At the ωB97M-V//PBE0-D3(BJ) level, the gas-phase reaction As(NHtBu)3 → As(NHtBu)2 + NHtBu (remark: not checked against measurements) shows a bond dissociation enthalpy (BDE) at 298 K of 271.2 kJ mol⁻¹, a Gibbs free energy of reaction at 298 K and 1 bar of 205 kJ mol⁻¹, a Gibbs free energy of reaction at 500 K and 1 bar of 157 kJ mol⁻¹ and a Gibbs free energy of reaction at 700 K and 1 bar of 110 kJ mol⁻¹.